Task: estimate the rev-vdW-DF2 result for the reaction Al(CH3CH(CH2)CH3)3* → Al(CH3CH(CH2)CH3)2* + CH3CH(CH2)CH3* on Al-terminated RuAl(100).
Answer: length of the breaking Al-C bond in the transition state 3.27 Å, imaginary frequency of the transition state (magnitude, rigid slab) 14 cm-1, Q_ads^TS (Bader, net) -1.20 e and zero-point vibrational energy correction to the forward reaction barrier -0.02 eV

Task: estimate the rev-vdW-DF2 result for the reaction Al(C2H5)3* → Al(C2H5)2* + C2H5* on Al/Ni-terminated NiAl(110) precovered with 3.2 C2H5 per nm² (surface cell area 0.94 nm²) (remark: the saddle has no imaginary mode on a rigid slab).
Answer: length of the breaking Al-C bond in the transition state 2.95 Å, Q_ads^TS (Bader, net) 0.13 e and zero-point vibrational energy correction to the forward reaction barrier -0.01 eV